At the PBEsol ΔSCF on r2SCAN+rVV10 geometries level, a surface Mo atom (bonded to 2 O and 10 Mo, and to Cl of the adsorbate; 1.1 Å below the adsorbate-free surface's top heavy atom) beside adsorbed atomic Cl on half-monolayer (2×1) phase of O in triply coordinated sites on Mo(110) (coverage 0.89 per nm²) shows a Mo 3d5/2 binding energy (referenced to the Fermi level, calibrated to one measured line) of 228.31 eV and a ΔBE(Mo 3d5/2) vs. the substrate peak of 0.41 eV.

At the r2SCAN-D4//ωB97X-D3(BJ) level, the gas-phase dissociative ionization e⁻ + 1,4-C6H4(NH2)2 → C6H7N2 (SMILES [NH]c1ccc(N)cc1) + H⁺ + 2 e⁻ (parent molecule: 1,4-diaminobenzene) shows a thermochemical threshold at 0 K of 17.05 eV.

According to DFT-PBEsol, ZrO2:Ge (Pca2₁, Ge on 6.25% of cation sites) (clamped to the polar phase's (111) plane at -1% biaxial strain, in its own lowest orientation, one quasi-random Zr30Ge2O64 cell) (remark: not checked against measurements) has a film energy relative to the polar orthorhombic phase (Pca2_1) film of -0.1 meV per formula unit.

At the optB88-vdW//PBE0-D3(BJ) level, the gas-phase reaction Mo(CH2CHCH2)4 → Mo(CH2CHCH2)2(CH2CHCH) + CH3CHCH2 (remark: not checked against measurements) shows an enthalpy change for the reaction at 298 K of 143.5 kJ mol⁻¹.